crystal	case	theory	remark	shortest Zr–O bond length [Å]	longest Zr-O bond distance [Å]	r(Zr_surf–Cl_ads) [Å]
bare monoclinic ZrO2(-111)	surface Zr atom (bonded to 6 O, and to Cl of the adsorbate; 1.0 Å below the adsorbate-free surface's top heavy atom; one of 2 alike) beside intact adsorbed MoO2Cl2, coverage 0.75 per nm²	r2SCAN+rVV10	at best metastable, as a reacted form is lower	2.04	2.42	2.60